| Crystal | Space group | Case | Theory | Remark | Result | lab value |
|---|---|---|---|---|---|---|
| magnesite (MgCO3) | R-3c | - | PET-OMAD-S (machine-learned potential) | - | bulk modulus K 110 GPa | bulk modulus 113.8 GPa (calcite type, 298 K, adiabatic, Hill average from measured single-crystal stiffnesses, ultrasonic pulse) |
| HfTiSnO6 | #149 | - | revTPSS | - | m_e* 0.82 m_e | - |
| Al2SnSi3O11 | P1 | - | HSE06+D3(BJ) | doubtful: the cell and its end members may not have kept one structure | ΔE_mix vs. P-1 Al2Si4O11 and P-1 Al2Sn4O11 71.78 meV per atom | - |
| Ba2CaWO6 | #12 | uniaxial strain ∥ [001]: -1% | PET-OMat-S (machine-learned potential) | - | energy difference ΔE with respect to the unstrained lattice 0.749 meV per atom; axial stress under uniaxial loading (tensile positive) -1.520 GPa | - |
| K2AgIrCl6 | P-3m1 | -0.5% uniaxial strain along [1-100] | r2SCAN | - | theoretical energy band gap 2.17 eV | - |
| beta-WSi2 | - | uniaxial strain ∥ [11-20]: +0.8% | HSE06 | - | theoretical minimum vertical band gap 1.076 eV | - |
| LaScCu2O2Te2 | #99 | - | PBEsol | doubtful: the cell is unstable against strain in DFT | elastic stiffness c11 157.0 GPa; elastic stiffness c12 47.80 GPa; elastic stiffness c13 56.41 GPa; elastic stiffness c33 103.0 GPa; elastic stiffness c44 -8.14 GPa | - |
| CsHF | #12 | uniaxial strain ∥ [100]: -0.75% | HSE06 | - | theoretical energy band gap 7.29 eV | - |
| Gd3GaO6 | #8 | - | PBEsol | - | net magnetization 2.10 μB/atom | - |
| Mo4Pd | #69 | - | PBEsol | - | ρ_calc 10.76 g/cm³; avg. NN distance r_NN 2.682 angstrom; cell length a 3.193 angstrom; lattice parameter b 4.311 angstrom; c 21.98 angstrom; average distance from the Mo site to its 14 nearest neighbors 2.880 angstrom | - |
| YBiO2I2 | P4mm | +3% biaxial strain in the (001) plane, other dimensions held | MACE-MPA-0+D3(BJ) (machine-learned potential) | without LO-TO splitting | top zone-centre optical mode 451 cm^-1 | - |
| CsGeF3 | R3c | - | HSE06 | - | theoretical minimum vertical band gap 5.594 eV | - |